DFT results

Task: estimate the transition-state theory on HSE06-D3(BJ)//r²SCAN+rVV10 result for the etch step (*O)3SiF + HCl(g) + H2O(g) → (*O)2SiClF + *OH + H2O(g) (HCl breaking the Si-O back bond, with H2O as the proton's relay) on α-cristobalite SiO2(101) with 4.9 single silanols per nm² (1.63 nm² cell) (remark: r2SCAN+rVV10 missed its lab check on barriers; a higher saddle may lie on the way; a proton is already shared or passed in the adsorbed state; the products lie above the transition state; this method's largest rise lies between other states).
Answer: log₁₀ of the surface reaction rate constant k (s⁻¹) from the adsorbed state at 25 °C -18.5 and log₁₀ of the surface reaction rate constant k (s⁻¹) from the adsorbed state at 250 °C -4.6